Formula & Symmetry & System & Functional & Remark & Strain energy [meV per atom] & σ$_{uniaxial}$ (tensile > 0) [GPa] \\
\hline
2H-AlN & - & uniaxial strain ε = +1% along [11-20] & PET-OMAD-S (machine-learned potential) & - & 1.012 & 3.044 \\
ordered Mg$_{0.5}$Zn$_{0.5}$O & R-3m & uniaxial strain ε = +0.8% along [1-100] & LDA & - & 0.545 & 2.326 \\
α-Ga & - & uniaxial strain ε = -1% along [100] & GGA-PBEsol & doubtful: the k-mesh, or the interpolation on it, may be too coarse & 0.204 & -0.169 \\
PtS & P42/mmc & +3% uniaxial strain along [001] & PET-OMAD-S (machine-learned potential) & - & 7.807 & 4.453 \\